First-principles data

We ran r²SCAN on the (100) face of CaRuCoAs2 [I-4m2, No. 119] (7.9 Å thick layer) and found that its E_vac − EF is 4.25 eV.